Simulation summary

HSE06 gives an O vacancy near the amorphous-Al₂O₃/bixbyite-In₂O₃(001) interface (within a-Al₂O₃, 3.0 Å beyond interface 1, first shell of 3 Al) (remark: one site in one model; one charge is only metastable; this method missed its lab check; includes rebonding) a vertical level above valence band of bixbyite In2O3 (charge 0 to +1) of 1.23 eV, an E_relax after vertical transition (0 → +1) of 1.57 eV and a ΔQ (+1/0) of 3.3 amu^½ Å.
r2SCAN gives Ga substituting for As near the interface of HfO₂ on GaAs(110) (d = 5.2 Å from interface 1 on the GaAs side, upper GaAs (110) face contacting HfO₂, 4×Ga coordination) (remark: one site in one model; the same calculation in HSE06 missed its lab check) an effective electron correlation energy, U_eff, of the defect in charge state 0 of 0.26 eV and an effective electron correlation energy, U_eff, of the defect in charge state -1 of 0.28 eV.
HSE06 predicts that the (Oᵢ + Zr_Hf) complex in ferroelectric orthorhombic HfO₂ (charge +1, spin 1/2, about C1 symmetry, nucleus: O with 1 O at 1.31 Å, 1 Hf at 2.14 Å and 1 Zr at 2.20 Å, part of the defect and with the most spin) (remark: this charge is never the stable one; the electron may be partly the host's own; the sign means little, as η is near 1) has a ¹⁷O NQCC of -12.8 MHz and a η of 0.98.
HSE06 predicts that Dy-site Ag in Dy2O3 (Ia-3, #206) (at the 8a Wyckoff position with 6 O nearest neighbours, average distance 2.28 Å) (remark: less sure for a partly filled d or f shell; the host's gap may be too narrow) has a (−/2−) double acceptor level above the valence band of 2.50 eV and a (−/2−) double acceptor level below the conduction band of 2.96 eV.
r2SCAN predicts that the (Fᵢ + Al_Si) complex in low quartz (SiO₂) (spin-polarized, total moment 1 μB at charge state -1 and 0 μB at charge state -2) (remark: it has rearranged away from the named sites; the pair isn't bound at some charges; such energies were too low in their lab check) has a vertical emission energy for radiative electron capture at charge state -1 of 1.90 eV, a vertical electron photoionization energy of the defect in charge state -2 of 5.06 eV, a classical (Franck-Condon) emission energy for radiative hole capture at charge -2 of 1.55 eV and a vertical absorption energy for exciting a valence band electron to the defect at charge -1 of 4.71 eV.
LAK on r2SCAN geometries gives an O atom (bonded to 2 In and 2 Ga; 2.88 Å from the defect) at interstitial H (charge -1; as a hydroxyl; nearest metals Zn at 2.4 Å, In at 2.7 Å, In at 3.1 Å, Ga at 3.1 Å and Ga at 3.2 Å) in amorphous In-Ga-Zn oxide (In:Ga:Zn = 4:1:1) (remark: such values missed their lab check; a learned potential made the glass; it may ionize in a larger cell; metals trap two of the electrons, and in HSE06 such forms are almost never as stable as charge +1; includes a lasting rearrangement of the glass) a ¹⁷O quadrupole coupling constant (C_Q) of -3.32 MHz.
BEEF-vdW on rev-vdW-DF2 geometries gives an ordered monolayer of the sulfonic acid C4H10O3S (R-SO3H → RSO3* + H*, R = butyl, H* on a surface anion) on (001) face of bare monoclinic ZrO₂ (remark: not checked against measurements; the surface may rebuild to a lower form; a small difference, which magnifies errors; at one density or more, includes a rearrangement of the surface) a reaction energy per additional molecule as coverage goes from 2.48 to 3.73 nm⁻² (negative if favourable) of -2.0 eV.
RPBE gives CoFe (No. 221) (stretched along [110], otherwise unconstrained) (remark: past the first instability in PBEsol) a true stress at 15% tensile strain of 27.3 GPa, a true stress at 17.5% tensile strain of 29.3 GPa, a true stress at 20% tensile strain of 30.6 GPa, a true stress at 22.5% tensile strain of 31.7 GPa, a true stress at 25% tensile strain of 32.3 GPa and a true stress at 27.5% tensile strain of 32.4 GPa.
transition-state theory on r2SCAN+rVV10 with PBEsol's prefactor gives one adsorbed Al atom on an Ru(10-10) substrate (remark: this method missed its lab check on barriers; the slab's magnetism may be an artefact; the prefactor is assumed, and may be tenfold off) a jump rate per path along the easiest diffusion direction at 25 °C of 1.6e+06 s⁻¹, a jump rate per path along the easiest diffusion direction at 100 °C of 3.2e+07 s⁻¹, a jump rate per path along the easiest diffusion direction at 250 °C of 9.3e+08 s⁻¹ and a jump rate per path along the easiest diffusion direction at 400 °C of 6.1e+09 s⁻¹.
PBEsol on r2SCAN geometries predicts that migration of the Fe interstitial in WN (No. 221) (remark: not checked against measurements; a lower path may be missing) has a migration barrier in all three dimensions of 6.72 eV and a solution energy at the highest saddle point, relative to bulk Fe of 7.11 eV.
r2SCAN on HSE06 geometries gives the Zr_La defect in A-type La₂O₃ (charge 0, spin 1/2, about Cs symmetry, nucleus: O with 1 Zr at 2.15 Å and 3 La at 2.32 to 2.37 Å, 2.15 Å from the atom with the most spin) (remark: this charge is never the stable one) a net spin within the atom's Voronoi cell of 0.068 electrons.
rev-vdW-DF2//r2SCAN+rVV10 gives HBr/Y₂O₃(111) (bixbyite phase, coverage 3.1 nm⁻², clean starting surface) (cell area 1.94 nm²) (remark: a rebuilt layer, which a real surface needn't reach) a vacuum level shift relative to the unmodified surface, referenced to the electrostatic potential deep in the slab of 0.36 eV.
HSEsol gives La on Hf's site next to Ti on Hf's site in HfSiO4 (I41/amd) (in its lowest form at each charge) (remark: not checked against measurements) a relaxation volume of the defect with charge -1, electron chemical potential at the VBM of 10.9 Å3, a defect relaxation volume in charge state -1 at E_F = E_CBM of 7.3 Å3, a biaxial strain coefficient of the formation energy ((001) plane, tensile strain positive) in charge state -1, Fermi energy at the valence-band maximum of -199 meV/%, a strain sensitivity of the defect formation energy under [100] uniaxial tensile stress, signed minimum over orientations (q = -1, Fermi level at VBM) of -95 meV/% and a strain coefficient of the formation energy (tension positive) for uniaxial loading along [100] with free lateral relaxation, most positive over orientations, charge -1, Fermi level at E_V of -92 meV/%.
r2SCAN predicts that an O atom (bonded to 2 In and 2 Zn at 1.90 to 2.19 Å) in amorphous InGaZnO_x (In/Ga/Zn molar ratio 2/1/2) (non-defective cell, melt-quench realization 7) (remark: such values missed their lab check; a learned potential made the glass) has a ¹⁷O quadrupole coupling constant (C_Q) of 4.26 MHz and a quadrupole asymmetry parameter η of 0.44.
RPBE//rev-vdW-DF2 predicts that the reaction Ta(N(CH3)2)5(g) + (CH3)2NNH2(g) → TaN(s) + 4 HN(CH3)2(g) + 2 CH3NCH2(g) (remark: this method missed its lab check, putting depositions too far uphill) has an electronic energy of reaction of -1.10 eV, a Gibbs free energy of reaction at 200 °C and 1 bar partial pressure of each gas of -4.46 eV, a Gibbs free energy of reaction at 300 °C and 1 bar partial pressure of each gas of -5.11 eV and a Gibbs free energy of reaction at 400 °C and 1 bar partial pressure of each gas of -5.76 eV.
r2SCAN-D4//ωB97X-D3(BJ) gives the reactant complex of the gas-phase protolysis AlH(CH₃)₂ + (CH₃)₂NNH₂ → AlH(CH₃N(CH₃)NH)(CH₃) + CH₄ (singlet spin state) (remark: not checked against measurements) an enthalpy relative to the separated reactants at 298 K of -122.2 kJ mol⁻¹.